DFT results

harmonic transition-state theory on RPBE//rev-vdW-DF2 predicts that conversion of the ring species cyclo[CH(O)CH2CH2CHCHCH2CH2CH]* to cyclo[CCH2CH2CH(O)CHCH2CH2CH]* with release of H* onto Rh(111) has a log10 kf(200 °C) in s⁻¹ of 9.8, a log10 kf(300 °C) in s⁻¹ of 10.4, a log10 kf(400 °C) in s⁻¹ of 10.8 and a log10(k_rev/s⁻¹) at 300 °C, per site at unit coverages of 6.7. harmonic transition-state theory on r²SCAN+rVV10//rev-vdW-DF2 gives the reaction Ru(cymene)(chd)* + O* → Ru(cyclo[C(CH(CH2)(CH3))CHCHC(CH3)CHCH])(chd)* + OH* on Ru(10-15) (chd: 1,3-cyclohexadiene, cymene: p-cymene) (remark: the same calculation in rev-vdW-DF2 missed its lab check on barriers; close to its periodic image, so may depend on the cell's size; the barrier may be far too high, as the path may not begin at the reactant's lowest pose) a log10 k_fwd (s⁻¹ per site, unit coverages) at 200 °C of -7.2, a log10 k_fwd (s⁻¹ per site, unit coverages) at 300 °C of -3.7, a log10 k_fwd (s⁻¹ per site, unit coverages) at 400 °C of -1.2 and a log10(k_rev/s⁻¹) at 300 °C, per site at unit coverages of 0.1. harmonic transition-state theory on RPBE//rev-vdW-DF2 predicts that SiBr* → Br* + Si* on W(110) (remark: the saddle is mainly another motion than the bond's breaking) has a log10 kf(200 °C) in s⁻¹ of 7.9, a log10 kf(300 °C) in s⁻¹ of 8.6, a log10 kf(400 °C) in s⁻¹ of 9.2 and a log10(k_rev/s⁻¹) at 300 °C, per site at unit coverages of 4.4. harmonic transition-state theory on r²SCAN+rVV10//rev-vdW-DF2 gives the conversion of adsorbed Ti(NH)F3 to adsorbed Ti(HF)NF2 on the N/Ti-terminated TiN(100) surface (remark: the same calculation in rev-vdW-DF2 missed its lab check on barriers) a log10 kf(200 °C) in s⁻¹ of -14.3, a log10 kf(300 °C) in s⁻¹ of -9.4 and a log10 kf(400 °C) in s⁻¹ of -5.9. harmonic transition-state theory on rev-vdW-DF2 gives SiHCH3* → SiCH3* + H* on Co/Si-terminated CoSi(100) (remark: this method missed its lab check on barriers) a log10 kf(200 °C) in s⁻¹ of 10.3, a log10 kf(300 °C) in s⁻¹ of 10.9 and a log10 kf(400 °C) in s⁻¹ of 11.4. harmonic transition-state theory on RPBE//rev-vdW-DF2 predicts that the reaction TiCpCl3* → TiCl3* + (Cp)* on Si-terminated C54-TiSi2(111) (remark: DFT didn't follow the whole path; the reactant is unbound in this method, so this means little) has a log10 kf(200 °C) in s⁻¹ of -6.0, a log10 kf(300 °C) in s⁻¹ of -2.9 and a log10 kf(400 °C) in s⁻¹ of -0.7. harmonic transition-state theory on RPBE//rev-vdW-DF2 gives CH3CNHCH(ads) → CH3CNCH(ads) + H(ads) on the Ir(111) surface a log10 kf(200 °C) in s⁻¹ of -6.9, a log10 kf(300 °C) in s⁻¹ of -3.4, a log10 kf(400 °C) in s⁻¹ of -0.9 and a log10(k_rev/s⁻¹) at 300 °C, per site at unit coverages of 0.0. harmonic transition-state theory on optB88-vdW//rev-vdW-DF2 gives cyclo[C(CH2CH3)(SiCl2)CHCHCHCH]* → EtCp* + SiCl2* on Si-terminated CoSi2(111) (remark: the same calculation in rev-vdW-DF2 missed its lab check on barriers) a log10 kf(200 °C) in s⁻¹ of 7.0, a log10 kf(300 °C) in s⁻¹ of 8.3, a log10 kf(400 °C) in s⁻¹ of 9.2 and a log10(k_rev/s⁻¹) at 300 °C, per site at unit coverages of 4.2. harmonic transition-state theory on optB88-vdW//rev-vdW-DF2 predicts that CHNH(ads) → CNH(ads) + H(ads) on the Mo(110) surface (remark: the same calculation in rev-vdW-DF2 missed its lab check on barriers) has a log10 kf(200 °C) in s⁻¹ of 2.3, a log10 kf(300 °C) in s⁻¹ of 4.2, a log10 kf(400 °C) in s⁻¹ of 5.6 and a log10(k_rev/s⁻¹) at 300 °C, per site at unit coverages of 3.0. harmonic transition-state theory on rev-vdW-DF2 gives Al(N(CH3)2)I2(ad) → Al(N(CH3)2)I(ad) + I(ad) (γ-TiAl(110) slab, Al termination) (remark: this method missed its lab check on barriers) a log10 kf(200 °C) in s⁻¹ of 12.0, a log10 kf(300 °C) in s⁻¹ of 12.0, a log10 kf(400 °C) in s⁻¹ of 12.1, a log10(k_rev/s⁻¹) at 300 °C, per site at unit coverages of 11.4 and a log₁₀ of the surface reaction probability per collision from the gas phase at 300 °C of 0.0. harmonic transition-state theory on RPBE//rev-vdW-DF2 gives H loss from N2H4* to give NH2NH* and H* on the N-terminated (10-11) facet of epsilon-TaN a log10 kf(200 °C) in s⁻¹ of 9.6, a log10 kf(300 °C) in s⁻¹ of 10.3, a log10 kf(400 °C) in s⁻¹ of 10.7, a log10(k_rev/s⁻¹) at 300 °C, per site at unit coverages of -1.9 and a log₁₀ of the surface reaction probability per collision from the gas phase at 300 °C of 0.0. harmonic transition-state theory on rev-vdW-DF2 gives the MoCl4 + SiH3 → MoCl3 + SiH3Cl reaction with all species adsorbed on the Si-terminated (112) surface of the tetragonal phase of MoSi2 (remark: this method missed its lab check on barriers; further bonds break past the saddle) a log10 k_fwd (s⁻¹ per site, unit coverages) at 200 °C of 3.9, a log10 k_fwd (s⁻¹ per site, unit coverages) at 300 °C of 5.1, a log10 k_fwd (s⁻¹ per site, unit coverages) at 400 °C of 6.0 and a log10(k_rev/s⁻¹) at 300 °C, per site at unit coverages of -3.1. harmonic transition-state theory on optB88-vdW//rev-vdW-DF2 gives the bond scission of adsorbed MoO(OH) that gives MoO* and OH* on the Si-terminated (110) surface of Mo5Si3 (remark: the same calculation in rev-vdW-DF2 missed its lab check on barriers; only an estimate, as no saddle converged) a log10 kf(200 °C) in s⁻¹ of 7.9, a log10 kf(300 °C) in s⁻¹ of 8.7, a log10 kf(400 °C) in s⁻¹ of 9.3 and a log10(k_rev/s⁻¹) at 300 °C, per site at unit coverages of 11.0. harmonic transition-state theory on r²SCAN+rVV10//rev-vdW-DF2 gives CHNH(ads) → HCN(ads) + H(ads) on the Cu(111) surface (remark: the same calculation in rev-vdW-DF2 missed its lab check on barriers) a log10 kf(200 °C) in s⁻¹ of 0.5, a log10 kf(300 °C) in s⁻¹ of 2.9, a log10 kf(400 °C) in s⁻¹ of 4.5 and a log10(k_rev/s⁻¹) at 300 °C, per site at unit coverages of 3.5. harmonic transition-state theory on RPBE//rev-vdW-DF2 predicts that the surface reaction SiH4_ads → SiH3_ads + H_ads on NiSi(111), Ni/Si termination (remark: the saddle is mainly another motion than the bond's breaking; the reactant is unbound in this method, so this means little) has a log10 kf(200 °C) in s⁻¹ of 8.8, a log10 kf(300 °C) in s⁻¹ of 9.2 and a log10 kf(400 °C) in s⁻¹ of 9.5. harmonic transition-state theory on optB88-vdW//rev-vdW-DF2 gives the dissociation of adsorbed Al(N(CH3)2)(Me-amd) into Al(N(CH3)2)* and Me-amd* on Al/Rh-terminated RhAl(110) (Me-amd: N,N'-dimethylacetamidinate) (remark: the same calculation in rev-vdW-DF2 missed its lab check on barriers) a log10 kf(200 °C) in s⁻¹ of -0.3, a log10 kf(300 °C) in s⁻¹ of 1.9, a log10 kf(400 °C) in s⁻¹ of 3.5 and a log10(k_rev/s⁻¹) at 300 °C, per site at unit coverages of 7.7.